[r2SCAN+rVV10] Sb2Se2Te (No. 160): density = 6.05 g/cm³, signed distance to the hull of all other phases (positive above) = 9 meV/atom, energy of cohesion = 2.93 eV per atom
[r2SCAN+U] GeMn2O4 (No. 82): formation energy from the elements = -1.93 eV per atom
[r2SCAN] F6NbZn (No. 2): formation energy from the elements = -2.98 eV per atom
[r2SCAN+U+rVV10] Bi2CoSnO6 (P21/c): signed distance to the hull of all other phases (positive above) = 26 meV/atom
[r2SCAN] La3ScO6 (R-3): modulus of rigidity (G) = 45 GPa, Young modulus = 121 GPa
[r2SCAN] SrHF (F-43m): net magnetization = 0.00 μB/atom
[r2SCAN] MgPd (No. 123): density = 6.93 g/cm³, energy of cohesion = 3.62 eV per atom, D(EF) = 0.322 per eV per atom
[r2SCAN] Ru2SiSr (No. 11): density = 5.96 g/cm³, signed distance to the hull of all other phases (positive above) = 66 meV/atom, energy of cohesion = 5.19 eV per atom, D(EF) = 0.44 per eV per atom